Calculated properties

We ran PET-OMAD-S (machine-learned potential) on CaTe2 (I4/mcm) and found that its bulk modulus is 39 GPa.
When C1 Hf3 Zr1 (Pm-3m, No. 221) is calculated with PBEsol, the energy of formation is -0.28 eV/atom.
When Y3 Zr1 (Pmm2, No. 25) is calculated with r2SCAN, the density of states within about 0.2 eV of the Fermi level is 1.591 states/eV per atom, the mean Fermi velocity is 2.299 10⁵ m/s, the Drude plasma energy (mean over directions) is 3.247 eV and the resistivity times mean free path, ρλ (mean over directions) is 14.28 10⁻¹⁶ Ω m².
We ran rev-vdW-DF2 on N1 Zr2 (I41/amd, No. 141) (+4.5% biaxial strain parallel to (001)) (remark: without LO-TO splitting) and found that its top optical phonon is 564 cm-1.
We ran r²SCAN+D3(BJ) on BiSCl (bismuth thiochloride) (P3m1, No. 156) and found that its lowest optical phonon at the zone centre (negative if imaginary) is 97.87 cm⁻¹.
When K2LiIrBr6 (P-3m1) is calculated with PET-OMat-S (machine-learned potential) (remark: without LO-TO splitting), the top optical phonon is 244 cm-1.
When Cl2 I1 Na1 (P63/mmc, No. 194) is calculated with GAM, the hole mass (harmonic mean over directions) is 1.361 m_e, the elastic constant C11 is 17.68 GPa, the elastic constant C12 is 8.12 GPa, the elastic constant C13 is 12.98 GPa and the elastic constant C33 is 53.35 GPa.
We ran AM05 on Nb1 Pt3 (Pm-3m, No. 221) and found that its density of states within about 0.4 eV of the Fermi level is 1.139 states/eV per atom.
We ran SOGGA on Au2 In1 Sb1 Sn2 (P-4m2, No. 115) and found that its energy of formation is -0.13 eV/atom.
We ran HSE06 on Sr2WO5 (C2/c) (+1.2% biaxial strain in the (001) plane) and found that its longest distance from W to its first shell of neighbours is 1.927 Å and its strain normal to the (001) plane is -0.422 %.
We ran HSE06 on Hf2S3Se (Pm) (remark: doubtful: it includes the strain energy of another functional's geometry) and found that its energy of formation is -1.69 eV/atom.
We ran HSEsol on Ti2InGa (P4/mmm) (on the lattice of Ti2InAl) and found that its density of states within about 0.2 eV of the Fermi level is 0.505 states/eV per atom and its mean Fermi velocity is 4.290 10⁵ m/s.
We ran optPBE-vdW on Cd1 Ga1 Sn2 (P4/mmm, No. 123) (remark: without LO-TO splitting) and found that its top optical phonon is 111 cm-1.
When HgSn2ZnTe4 (C2/m) is calculated with r2SCAN, the density is 7.323 g/cm³, the mean distance to the nearest neighbour is 2.974 Å, the lattice constant a is 14.28 Å, the lattice constant b is 4.306 Å, the lattice constant c is 7.617 Å and the β of the conventional cell is 100.9 °.
When Bi1 Br3 Cl3 Li2 Rb1 (P1, No. 1) (+0.5% biaxial strain parallel to (100)) is calculated with r2SCAN, the lattice constant a is 6.799 Å, the lattice constant b is 6.843 Å, the lattice constant c is 8.977 Å, the density is 3.340 g/cm³, the mean distance to the nearest neighbour is 2.690 Å and the shortest distance from Rb to its first shell of neighbours is 3.276 Å.
We ran r²SCANh on Ag1 Br4 I2 Na2 Y1 (P1, No. 1) (remark: doubtful: it includes the strain energy of another functional's geometry) and found that its energy of mixing from Na2YAgI6 and Na2YAgBr6 in the R3 structure is 1.208 meV/atom.